Task: estimate the DFT (r2SCAN) result for Sn2Ge2BSi7 in P1, No. 1 (close pair).
Answer: d_min(B–B) 1.885 angstrom

Q: What does DFT (r2SCAN) give for Sc13Cu11B2O26 in P1, No. 1 (far pair)?
A: The d_min(B–B) is 5.512 angstrom.

Task: estimate the DFT (r2SCAN) result for BGe5N8 in Cc (middle pair).
Answer: d_min(B–B) 3.731 angstrom